First-principles data

We ran DFT (r2SCAN) on an O atom (bonded to 2 In, 1 Ga and 1 Zn at 1.81 to 2.37 Å) in amorphous InGaZnO4 (cooled at 270 K/ps) (defect-free, quenched sample 5) (remark: such values missed their lab check; a learned potential made the glass) and found that its ¹⁷O quadrupolar coupling constant C_Q is -4.78 MHz and its asymmetry parameter η of the electric field gradient tensor is 0.51.